Simulation summary

According to r2SCAN, BaAlGaB2O7 [R3, No. 146] (+2.4% [11-20] uniaxial strain) has a lowest optical phonon at the zone centre (negative if imaginary) of 46.52 cm⁻¹, a mean electronic relative permittivity of 2.492 and a long-wavelength refractive index (mean over directions) of 1.579.
According to MACE-MPA-0 (machine-learned potential), ordered Ca3In0.5Ga0.5O [Fm-3m, No. 225] (pressurized to 1 GPa) has a lowest optical phonon at the zone centre (negative if imaginary) of 20.58 cm⁻¹.